Q: What does ωB97X-D3(BJ) give for gaseous CH3CF=CH2 (name: 2-fluoropropene)?
A: The zero-point energy EZP is 1.980 eV.

Q: What does ωB97X-D3(BJ) give for gaseous Zr(CH2Ph)Cl3⁻ (doublet, rearranged, anion of: (benzyl)trichlorozirconium)?
A: The zero-point energy EZP is 3.258 eV.

Q: What does ωB97X-D3(BJ) give for gaseous Zn(acac)⁺ (singlet, cation of: (acetylacetonato)zinc)?
A: The zero-point energy EZP is 3.096 eV.

Q: What does ωB97X-D3(BJ) give for gaseous SiH2(SMe2)⁻ (doublet, in loosely held pieces, anion of: (dimethyl sulfide)dihydridosilicon)?
A: The zero-point energy EZP is 2.412 eV.

Task: estimate the ωB97X-D3(BJ) result for gaseous AsFBr (name: bromofluoroarsenic).
Answer: zero-point energy EZP 0.075 eV

Task: estimate the ωB97X-D3(BJ) result for gaseous BCl2(OH)⁺ (doublet, cation of: dichloro(hydroxy)borane).
Answer: zero-point energy EZP 0.563 eV, lowest harmonic vibrational frequency 257 cm⁻¹ and harmonic wavenumber of the highest-frequency mode 3816 cm⁻¹

Q: What does ωB97X-D3(BJ) give for gaseous AlH(SMe)⁻ (singlet, anion of: hydrido(methanethiolato)aluminium)?
A: The zero-point energy EZP is 1.204 eV, the lowest harmonic vibrational frequency is 96 cm⁻¹ and the harmonic wavenumber of the highest-frequency mode is 3113 cm⁻¹.

Task: estimate the ωB97X-D3(BJ) result for gaseous Zn(NCO)⁺ (singlet, cation of: (isocyanato)zinc).
Answer: zero-point energy EZP 0.353 eV

Q: What does ωB97X-D3(BJ) give for gaseous Mo(NH2)4 (name: tetraamidomolybdenum)?
A: The zero-point energy EZP is 2.805 eV.

Task: estimate the ωB97X-D3(BJ) result for gaseous SnH2(SiH3) (name: dihydrido(silyl)tin).
Answer: zero-point energy EZP 1.013 eV, lowest harmonic vibrational frequency 100 cm⁻¹ and harmonic wavenumber of the highest-frequency mode 2255 cm⁻¹

Task: estimate the ωB97X-D3(BJ) result for gaseous Se(SiMe3)2⁻ (doublet, anion of: bis(trimethylsilyl)selenium) (remark: the ion is at best metastable).
Answer: zero-point energy EZP 6.046 eV

Q: What does ωB97X-D3(BJ) give for gaseous InF2Br⁺ (doublet, cation of: bromodifluoroindium)?
A: The zero-point energy EZP is 0.115 eV.

Q: What does ωB97X-D3(BJ) give for gaseous InMe3(OMe2) (name: (dimethyl ether)trimethylindium)?
A: The zero-point energy EZP is 5.124 eV.

Q: What does ωB97X-D3(BJ) give for gaseous ZnCl2(PMe3) (name: dichloro(trimethylphosphine)zinc)?
A: The zero-point energy EZP is 3.200 eV.

Task: estimate the ωB97X-D3(BJ) result for gaseous Sc(MeCp)2⁺ (singlet, cation of: bis(methylcyclopentadienyl)scandium).
Answer: zero-point energy EZP 6.153 eV

Task: estimate the ωB97X-D3(BJ) result for gaseous Cu(NHMe)⁺ (doublet, cation of: (methylamido)copper).
Answer: zero-point energy EZP 1.424 eV, lowest harmonic vibrational frequency 99 cm⁻¹ and harmonic wavenumber of the highest-frequency mode 3508 cm⁻¹